- bare Ru(0001), surface Ru atom (bonded to 9 Ru, and to W of the adsorbate; 0.1 Å above the adsorbate-free surface's top heavy atom) beside reacted WCl5 (split into Cl3W (on Ru) and 2 × Cl (on Ru)), coverage 0.99 per nm²: r²SCAN ΔSCF on r²SCAN+rVV10 geometries (remark: its lab check passed, but had no case like this; other products may be lower) binding energy Eb of the ruthenium 3d5/2 level with respect to the Fermi energy after calibration to one experimental line 279.98 eV, EB(Ru 3d5/2) − EB(substrate Ru 3d5/2) -0.01 eV, Ru 3d5/2 core-level shift excluding final-state screening, relative to the same line of the substrate -0.21 eV, final-state term of ΔEB(Ru 3d5/2) relative to the substrate peak 0.20 eV